DFT results

| crystal | case | functional | remark | Schottky barrier for electrons Φ$_{Bn}$ (P away from the contact) [eV] | electron SBH at the interface on the head side of the polarization vector [eV] | p-type SBH (polarization away from the interface) [eV] | hole barrier Φ$_{h}$ at the interface with positive bound polarization charge [eV] |
|---|---|---|---|---|---|---|---|
| tetragonal (P4mm) PbTiO$_{3}$(001) sandwiched between short-circuited Pt(001) electrodes | 9 cation planes thick, ending in TiO2, fcc Pt strained to fit the film, abrupt single-domain model | RPBE on r²SCAN+rVV10 geometries | the same calculation in HSE06 missed its lab check; the film is so thin that its interfaces distort its middle; a band edge is near the Fermi level in r2SCAN+rVV10, so carriers may spill into the film | 0.61 | 0.00 | 1.12 | 1.74 |